[r2SCAN] Sc5HfN6 [C2/m, monoclinic]: DOS near EF (about ±0.4 eV) = 0.122 states/eV per atom
[PBEsol] DyCu2Ga2 [I4/mmm, tetragonal] (remark: doubtful: the run may have ended in a false, metastable or unconverged electronic or spin state): E_f = -0.4 eV atom⁻¹
[LDA] AlBr2I [C2/m] (remark: doubtful): hole effective mass (harmonic mean over directions) = 1.704 m_e
[r2SCAN+D3(BJ)-ATM] C8H18N2Te4 [C2/m, monoclinic]: average electron effective mass = 1.02 m_e